First-principles data

| Crystal | Symmetry | Functional | Incompressibility [GPa] |
|---|---|---|---|
| Gd2NH | R-3m | r²SCAN | 94 |
| Co$_{3}$RuAl$_{4}$ | Im-3m | r²SCAN | 205 |
| CaNdAlTiO$_{6}$ | Pc | r²SCAN | 199 |
| Ba$_{2}$Nd$_{2}$Cd$_{2}$H | P-4m2 | r²SCAN+rVV10 | 28 |
| KGdO2 | R-3m | r²SCAN | 84 |
| Hf$_{2}$Se$_{3}$ | P6$_{3}$/mmc | r²SCAN+rVV10 | 41 |
| Nb$_{3}$Te$_{2}$I$_{6}$ | P3m1 | r²SCAN+D4 | 26 |
| CuMo4O12 | P-1 | r²SCAN+U | 92 |
| MgSc7In23TcS48 | No. 146 | r²SCAN | 84 |
| hexagonal Sb$_{2}$Te | - | r²SCAN+D4 | 33 |
| Pt3PbSb2 | Cmcm | r²SCAN | 126 |
| Cs$_{2}$CuAl$_{4}$Si$_{2}$ | I4/mmm | r²SCAN+rVV10 | 31 |